Calculated properties

crystal & space group & method & remark & E_f [eV atom⁻¹] & measured \\
\hline
Hf2Ge & I4/mcm & PET-MAD-S 1.6 (machine-learned potential) & - & -0.7 & - \\
LaRu2In2B & P4/mmm & DFT (PBEsol) & - & -0.4 & - \\
Na2InSbI5Br & P1 & DFT-LDA & - & -1.3 & - \\
ZnRu2B2 & P4/mbm & r2SCAN meta-GGA & - & -0.2 & - \\
ordered Zr2Si0.5Ge0.5 & Imma & r2SCAN meta-GGA & - & -0.7 & - \\
Li3CrMo2O6 & C2/m & r2SCAN meta-GGA & not the ground state; doubtful & -2.1 & - \\
ordered GaAs0.8Sb0.2 & Imm2 & r2SCAN meta-GGA & - & -0.4 & - \\
HRhSe2 & Pmn21 & r2SCAN+D3(BJ) & - & -0.3 & - \\
NaScSe2 & P-3m1 & MS2 & - & -1.7 & - \\
SrAu2AgGe & Imm2 & DFT (PBEsol) & - & -0.4 & - \\
Cu3Al & P63/mmc & r2SCAN meta-GGA & - & -0.2 & Cu3Al (phase not stated): formation enthalpy -16.8 kcal/mol (298 K) \\
KMgP & P4/nmm & LAK & doubtful: it includes the strain energy of another functional's geometry & -0.8 & - \\